periodic (110) heterostructure of alternating B1-phase MgO and BeO layers, repeating sequence of 1 then 1 cation planes, unstressed cell / r2SCAN+rVV10 (remark: not checked against measurements; the rock-salt cell is probably only metastable) / energy ΔE relative to a phase-separated mixture of 0.5 MgO (B1) and 0.5 BeO (B4): 483.3 meV per formula unit
rock-salt MgO with 8 Be for Mg in 16 formula units, lowest arrangement found, stress-free / DFT (PBEsol) (remark: not checked against measurements; the rock-salt cell is probably only metastable; the rock-salt cell is far from its ideal form) / energy ΔE relative to a phase-separated mixture of 0.5 MgO (B1) and 0.5 BeO (B4): 397.7 meV per formula unit